[r2SCAN meta-GGA] Sr₂GeO₄ (space group P2₁/c), Au atom occupying a Ge lattice site, 1 in 4: net spin moment of the cell = 1 μB, largest spin moment on one atom = 0.321 μB
[PBE0] In₅GaAs₄Sb₂ (space group Pmm2), neutral missing In atom (site 1 of 5), 24-atom cell (remark: doubtful): net spin moment of the cell = 0.250 μB, largest spin moment on one atom = 0.144 μB
[vdW-DF2] wurtz-kesterite Li₂CoSnS₄, Fe atom occupying a Co lattice site, 1 in 4: net spin moment of the cell = 13 μB, largest spin moment on one atom = 3.273 μB
[GGA-PBEsol] Ba2BiTaO6 (space group R-3), Co substituting for Ta, 1 in 4 (remark: doubtful: the moment doesn't fit the electron count, so bands are partly filled on this k-mesh): net spin moment of the cell = 1.761 μB, largest spin moment on one atom = 1.561 μB
[r2SCAN meta-GGA] TiCoGe (space group P31m), Ru atom occupying a Ge lattice site (next to 3 Co and 6 Ti), 1 in 9 (remark: doubtful: the cells may be in different spin or electronic states, so their differences needn't come from the stated change): net spin moment of the cell = 10.14 μB, largest spin moment on one atom = 1.593 μB
[GGA-PBEsol] ZnGaAlS4 (space group I-4), Bi substituting for Zn, 1 in 5: net spin moment of the cell = 0.998 μB, largest spin moment on one atom = 0.272 μB
[GGA-PBEsol] AgP₃O₈ (space group C2/m), Cd atom occupying an Ag lattice site, 1 in 4: net spin moment of the cell = 1 μB, largest spin moment on one atom = 0.233 μB
[PBEsol+SOC] GeS₂O₈ (space group C2/m), neutral Li at an interstitial site, 33-atom cell: net spin moment of the cell = 0.998 μB, largest spin moment on one atom = 0.365 μB, largest orbital moment on one atom, in size = 0.000 μB
[MVS] Rb₂PoCl₆ (space group I4/m), vanadium atom occupying a Po lattice site, 1 in 4: net spin moment of the cell = 1.008 μB, largest spin moment on one atom = 1.059 μB
[r2SCAN meta-GGA] MgCd₂Zn₅O₈ (space group Pm), neutral missing Zn atom (site 2 of 5), 32-atom cell: net spin moment of the cell = 1.972 μB, largest spin moment on one atom = 0.352 μB
[GGA-PBEsol] wurtzite-derived BeSiN₂, neutral Be-on-Si antisite, 32-atom cell (remark: doubtful: the moment doesn't fit the electron count, so bands are partly filled on this k-mesh): net spin moment of the cell = 0.531 μB, largest spin moment on one atom = 0.122 μB
[r2SCAN meta-GGA] Ag₂V₄O₁₁ (space group P1̄), Zr atom occupying a vanadium lattice site (site 2 of 2), 1 in 8: net spin moment of the cell = 1 μB, largest spin moment on one atom = 0.430 μB